First-principles data

With r²SCAN, we obtain for CaAlSiH (P3m1, trigonal) a mass per unit volume of 2.29 g/cm3, an energy relative to competing phases of 5 meV/atom and a cohesive energy of 3.64 eV per atom.
With r²SCAN, we obtain for Ti₃SiO (Cmcm, orthorhombic) a mass per unit volume of 4.81 g/cm3, an energy relative to competing phases of -15 meV/atom, a cohesive energy of 5.91 eV per atom and a density of states at the Fermi level of 0.38 per eV per atom.
Calculations on BaMg₂S₃ (Immm, orthorhombic) with r²SCAN yield a mass per unit volume of 3.37 g/cm3, an energy relative to competing phases of 23 meV/atom and a cohesive energy of 4.29 eV per atom.
With r²SCAN, we obtain for NbZn6 (Fm-3m) a mass per unit volume of 6.84 g/cm3, a cohesive energy of 2.17 eV per atom and a density of states at the Fermi level of 0.327 per eV per atom.
With r²SCAN, we obtain for TbCoSn₂ (P2₁/m, monoclinic) a mass per unit volume of 8.56 g/cm3, an energy relative to competing phases of 90 meV/atom and a density of states at the Fermi level of 0.29 per eV per atom.
With r²SCAN, we obtain for Hf3WN4 (Pm-3m) (no spin) a mass per unit volume of 14.36 g/cm3, a cohesive energy of 7.14 eV per atom and a density of states at the Fermi level of 0.492 per eV per atom.
With r²SCAN+U+rVV10, we obtain for Cr₃MoO₆ (R3, rhombohedral) a mass per unit volume of 5.67 g/cm3 and an energy relative to competing phases of 15 meV/atom.
Calculations on ordered InAs₀.₅P₀.₅ (P-4m2, tetragonal) with r²SCAN+rVV10 yield a mass per unit volume of 5.20 g/cm3, an energy relative to competing phases of 5 meV/atom and a cohesive energy of 3.33 eV per atom.
Calculations on Bi₃MnO₇ (Pm, monoclinic) with r²SCAN+U yield a mass per unit volume of 8.63 g/cm3 and an energy relative to competing phases of 54 meV/atom.
Calculations on B2 RhAl with r²SCAN yield a mass per unit volume of 8.17 g/cm3, an energy relative to competing phases of -177 meV/atom, a cohesive energy of 5.68 eV per atom and a density of states at the Fermi level of 0.22 per eV per atom. In the lab, it shows a density of 8.1 g/cm³ (X-ray).
Calculations on Pb₂WO₅ (C2/m, monoclinic) with r²SCAN+U yield a mass per unit volume of 7.98 g/cm3 and an energy relative to competing phases of 9 meV/atom.
Calculations on Y3CuO (Cmcm) (no spin) with r²SCAN yield a mass per unit volume of 5.64 g/cm3, a cohesive energy of 5.17 eV per atom and a density of states at the Fermi level of 0.795 per eV per atom.
Calculations on FeRh₁₀B₃ (Fm-3m, cubic) with r²SCAN yield a mass per unit volume of 10.55 g/cm3, an energy relative to competing phases of 55 meV/atom, a cohesive energy of 5.73 eV per atom and a density of states at the Fermi level of 0.73 per eV per atom.
Calculations on orthorhombic CaCl2 (Pnnm) with r²SCAN yield a mass per unit volume of 2.19 g/cm3, an energy relative to competing phases of -252 meV/atom and a cohesive energy of 4.30 eV per atom. Experiment gives CaCl2 (Pnnm) a density of 2.152 g/cm³ (hydrophilite, given as specific gravity) and a cohesive energy of 1217.4 kJ/mol (298 K, standard enthalpy of atomisation).
Calculations on Cd₄TeSeS₂ (I-42m, tetragonal) with r²SCAN+rVV10 yield a mass per unit volume of 5.33 g/cm3, an energy relative to competing phases of 24 meV/atom and a cohesive energy of 2.76 eV per atom.
With r²SCAN, we obtain for LiNi4Sb12 (Im-3) a mass per unit volume of 7.20 g/cm3, an energy relative to competing phases of 50 meV/atom, a cohesive energy of 3.11 eV per atom and a density of states at the Fermi level of 0.56 per eV per atom.